Computed values

Q: What does r2SCAN+rVV10 give for the band of the Ge-O stretch of O bonded to Ge and Hf (mixed with the Hf-O stretch of O bonded to Ge and Hf; the higher in wavenumber of 2 such; one mode per cell) at the reacting site after the step O-H* + Hf(NMe2)4 → O-Hf(NMe2)3* + HNMe2 on OH/H-terminated Ge(100)-(2×1) (one of each per dimer, all OH on the same side of the dimer row) (1.3 nm² cell) (remark: the product may have lower forms)?
A: The mean bond distance of the stretching bonds is 1.773 Å, the interatomic force constant along the bond axis, from the Cartesian Hessian is 19.3 eV/Å² and the proportion of the band due to the named motion is 45 %.